First-principles data

Crystal & System & Theory & Remark & Result \\
\hline
Si(SiH₃)₃-F + OH⁻ (Si-F cleavage in water, cluster model of halogen-etched Si) & 6 further explicit waters, etchant at 1 mol/L, associative path & ωB97M-V/C-PCM//B3LYP-D4 & this method missed its lab check; in ωB97M-V/SMD it lies below a neighboring minimum, so is no barrier from that side & first transition-state free energy with respect to infinitely separated reactants (silicon–oxygen bond formation and hydrogen transfer, 25 °C) 17.3 kJ/mol \\
the aqueous cleavage of the Si-Si bond of SiH2-Si on an edge of a ten-atom cage cut from silicon and capped with H, as on a (100) face (a cluster model of silicon) by water & 3 further explicit waters, in pure water, direct path with no adduct & PBE0-D3(BJ)/SMD//B3LYP-D4 & this method missed its lab check; no saddle was found, so a constrained structure stands in for it & Gibbs energy of the first transition state relative to the separated reactants (Si-O forms, Si-Si breaks and 2 H transfers, 25 °C) 126.8 kJ/mol \\
NH₃-induced Ge-Ge bond breaking in GeH₂(GeH₃)-GeH₃ (a germanium cluster model) in water & 3 further explicit waters, etchant at 1 mol/L, direct path with no adduct & LC-ωPBE-D3(BJ)/SMD//B3LYP-D4 & this method missed its lab check; no saddle was found, so a constrained structure stands in for it; in ωB97M-V/SMD it lies below a neighboring minimum, so is no barrier from that side & relative Gibbs free energy of TS1 (Ge-N bond making, Ge-Ge bond breaking, 25 °C, separated reactants = 0) 147.6 kJ/mol \\
aqueous etch step in which water breaks the Si-O bond of Si(OH)₃-OGe(OH)₃ (cluster model for SiGe oxide) & 3 further explicit waters, in pure water, associative path & r2SCAN-D4/SMD//B3LYP-D4 & this method missed its lab check; in ωB97M-V/SMD it lies below a neighboring minimum, so is no barrier from that side & first transition-state free energy referenced to the reactants at infinite separation (silicon–oxygen bond formation, 25 °C) 47.1 kJ/mol; Gibbs free energy of TS3 (H transfer) relative to the separated reactants at 25 °C 54.9 kJ/mol; Gibbs free energy of the fourth transition state (Si-O bond cleavage) relative to the separated reactants at 25 °C 56.4 kJ/mol \\
aqueous cleavage of the Ge-Ge bond of Ge(OGeH3)3-GeH3 (a cluster model of germanium under its native oxide) by water & 3 further explicit waters, in pure water, associative path & PBE0-D3(BJ)/SMD//B3LYP-D4 & this method missed its lab check; in ωB97M-V/SMD it lies below a neighboring minimum, so is no barrier from that side & ΔG‡(TS1) relative to separated reactants (Ge–O formation + 2 H transfers, 25 °C) 79.9 kJ/mol \\
the aqueous oxidation of the Si-Si bond of SiH2(OH)-Si(SiH3)2GeH3 (a cluster model of SiGe) by H2O2 & 3 further explicit waters, etchant at 1 mol/L, multistep oxidation & r2SCAN-D4/SMD//B3LYP-D4 & this method missed its lab check; in ωB97M-V/SMD it lies below a neighboring minimum, so is no barrier from that side & first transition-state free energy with respect to infinitely separated reactants (silicon–oxygen bond formation and hydrogen transfer, 25 °C) 53.4 kJ/mol; relative Gibbs energy of TS2 (hydrogen transfer, 25 °C, separated reactants as zero) 55.9 kJ/mol \\
breaking of the Si-Ge bond in a cluster model of SiGe, Si(GeH₃)F₂-GeH₃, on reaction with OH⁻ in the aqueous phase & 3 further explicit waters, etchant at 1 mol/L, associative path & PBE0-D3(BJ)/SMD//B3LYP-D4 & this method missed its lab check; in ωB97M-V/SMD it lies below a neighboring minimum, so is no barrier from that side & ΔG‡(TS1) relative to separated reactants (Si–O formation + 2 H transfers, 25 °C) 38.5 kJ/mol \\
Si-F cleavage by OH⁻(aq) in SiH₃-F & 3 further explicit waters, etchant at 1 mol/L, associative path & ωB97M-V/C-PCM//B3LYP-D4 & this method missed its lab check; no saddle was found, so a constrained structure stands in for it; in ωB97M-V/SMD it lies below a neighboring minimum, so is no barrier from that side & first transition-state free energy with respect to infinitely separated reactants (silicon–oxygen bond formation and hydrogen transfer, 25 °C) 33.0 kJ/mol \\